Formula & Symmetry & System & Theory & Remark & Result \\
\hline
YPo & Fm-3m, no. 225 & neutral Y antisite on the Po site (Y_Po), periodic cell with 32 atoms & r²SCAN & - & average nearest-neighbor outward relaxation at the defect site -0.140 angstrom; max. displacement of host atoms 0.140 angstrom \\
GaZn2 & I4/mmm, no. 139 & neutral Zn monovacancy (V_Zn), periodic cell with 27 atoms & r²SCAN & - & average nearest-neighbor outward relaxation at the defect site -0.115 angstrom; max. displacement of host atoms 0.292 angstrom \\
Nb2TiZr3N6 & P1, no. 1 & neutral Zr monovacancy (V_Zr) (site 3 of 3), periodic cell with 24 atoms & r²SCAN & - & average nearest-neighbor outward relaxation at the defect site 0.081 angstrom; max. displacement of host atoms 0.124 angstrom \\
Sr2Pd4Zn3Al & P-4m2 & neutral Zn vacancy (5-fold site), 30-atom cell & r²SCAN & - & average nearest-neighbor outward relaxation at the defect site -0.034 angstrom; max. displacement of host atoms 0.372 angstrom \\
Zn5Cd3S5Se3 & Cm, no. 8 & neutral Cd antisite on the Zn site (Cd_Zn) (site 3 of 5), periodic cell with 32 atoms & r²SCAN & - & average nearest-neighbor outward relaxation at the defect site 0.142 angstrom; max. displacement of host atoms 0.165 angstrom \\
Ga4PdSc & P2_1/m, no. 11 & neutral Pd antisite on the Ga site (Pd_Ga) (6-fold site), periodic cell with 24 atoms & r²SCAN & - & average nearest-neighbor outward relaxation at the defect site -0.121 angstrom; max. displacement of host atoms 0.176 angstrom \\
Cd2KRbAs2 & P-3m1, no. 164 & neutral Rb monovacancy (V_Rb), periodic cell with 24 atoms & r²SCAN & - & average nearest-neighbor outward relaxation at the defect site -0.003 angstrom; max. displacement of host atoms 0.111 angstrom \\
SnGe6STe6 & Cm, no. 8 & neutral Te monovacancy (V_Te) (site 5 of 6), periodic cell with 42 atoms & r²SCAN & - & average nearest-neighbor outward relaxation at the defect site -0.643 angstrom; max. displacement of host atoms 3.557 angstrom \\
Ge3Si2C & P3m1, no. 156 & neutral C monovacancy (V_C), periodic cell with 24 atoms & r²SCAN & - & average nearest-neighbor outward relaxation at the defect site -0.226 angstrom; max. displacement of host atoms 1.539 angstrom \\
La5Pd2Au & I4/mcm & neutral Au-on-La antisite (14-fold site), 32-atom cell & r²SCAN & - & average nearest-neighbor outward relaxation at the defect site -0.125 angstrom; max. displacement of host atoms 0.323 angstrom \\
LuFrO2 & P6_3/mmc, no. 194 & neutral Fr monovacancy (V_Fr), periodic cell with 32 atoms & r²SCAN & doubtful: the cell's symmetry or starting geometry may have kept it from a lower structure & average nearest-neighbor outward relaxation at the defect site 0.086 angstrom; max. displacement of host atoms 0.091 angstrom \\
Ba2AuSi & R3m & neutral Si-on-Au antisite, 28-atom cell & r²SCAN & - & average nearest-neighbor outward relaxation at the defect site -0.089 angstrom; max. displacement of host atoms 0.096 angstrom \\
Sc4In2AlN7 & Imm2 & neutral N vacancy (site 1 of 7), 28-atom cell & r²SCAN & - & average nearest-neighbor outward relaxation at the defect site 0.042 angstrom; max. displacement of host atoms 0.123 angstrom \\
ScSb3Se3Te3 & Cm, no. 8 & neutral Te monovacancy (V_Te) (site 1 of 3), periodic cell with 30 atoms & HSE06+D3 & - & average nearest-neighbor outward relaxation at the defect site -0.126 angstrom; max. displacement of host atoms 0.389 angstrom \\
AlZnAg2Sc4 & R-3m, no. 166 & neutral Al monovacancy (V_Al), periodic cell with 32 atoms & r²SCAN & doubtful: the result may have an error that comes from the set-up or the analysis & average nearest-neighbor outward relaxation at the defect site 0.005 angstrom \\
Al4Pd3PtCa2 & P-4m2, no. 115 & neutral Pd antisite on the Pt site (Pd_Pt), periodic cell with 40 atoms & r²SCAN & - & average nearest-neighbor outward relaxation at the defect site 0.010 angstrom; max. displacement of host atoms 0.014 angstrom \\